DFT results

At the HSE level, Bi2WO6 [Aea2] (-1% biaxial strain in the (100) plane) (remark: doubtful) shows a direction-averaged hole mass m_h (harmonic mean) of 5.769 m_0.
According to GGA-PBEsol, SrTiV2O8 [P-3m1, #164] (+3.6% biaxial strain in the (11-20) plane, other dimensions held) (remark: doubtful) has a direction-averaged hole mass m_h (harmonic mean) of 2.187 m_0.
Experiment gives unstrained SnS (orthorhombic, Pnma) a hole mass of 0.95 m_e (density-of-states). At the optB88-vdW level, SnS [P21/m] (+2% biaxial strain in the (001) plane) shows a direction-averaged hole mass m_h (harmonic mean) of 0.195 m_0.
According to TASK, Sn2SeTe [Pmn2_1, #31] (+2.4% uniaxial strain along [100], other dimensions held) has a direction-averaged hole mass m_h (harmonic mean) of 0.234 m_0.
At the TM level, KHCl2 [I4/mcm] (remark: doubtful) shows a direction-averaged hole mass m_h (harmonic mean) of 1.364 m_0.
According to r2SCAN+D3(BJ), LuInCl6 [C2/c, #15] (remark: doubtful) has a direction-averaged hole mass m_h (harmonic mean) of 1.474 m_0.
According to GGA-PBEsol, β-triberyllium dinitride (+3% biaxial strain in the (0001) plane, other dimensions held) has a direction-averaged hole mass m_h (harmonic mean) of 0.766 m_0, an energy difference ΔE with respect to the unstrained lattice of 20.56 meV per atom and an average in-plane stress (tensile positive) of 15.64 GPa.
At the rSCAN level, Ga2InPAs2 [Imm2, #44] shows a direction-averaged hole mass m_h (harmonic mean) of 0.137 m_0.
At the r²SCAN level, Ba2Sr2Se3Te [Pmmm, #47] (+2% biaxial strain in the (001) plane) shows a direction-averaged hole mass m_h (harmonic mean) of 0.470 m_0, an energy difference ΔE with respect to the unstrained lattice of 6.371 meV per atom and an average in-plane stress (tensile positive) of 1.428 GPa.
According to r2SCAN+D3(BJ)-ATM, C4H5N3O2 [P1] has a direction-averaged hole mass m_h (harmonic mean) of 1.603 m_0.
At the DFT-LDA level, Cu2MgGeSe4 [I-4] (remark: doubtful: the gap is so narrow that the bands may be inverted) shows a direction-averaged hole mass m_h (harmonic mean) of 0.143 m_0.
According to BLYP, silicon(IV) sulfide (SiS2) [P6_322, #182] has a direction-averaged hole mass m_h (harmonic mean) of 0.918 m_0.
According to mTASK, BaLi2GeS4 [I-42m, #121] has a direction-averaged hole mass m_h (harmonic mean) of 0.964 m_0.
According to LAK, PbAl2ZrO6 [R32, #155] has a direction-averaged hole mass m_h (harmonic mean) of 1.429 m_0.
At the r²SCAN level, NaLiTiF6 [P312] (remark: doubtful) shows a direction-averaged hole mass m_h (harmonic mean) of 2.481 m_0.
At the DFT-LDA level, C6H6S4 [P21] (remark: doubtful) shows a direction-averaged hole mass m_h (harmonic mean) of 3.685 m_0.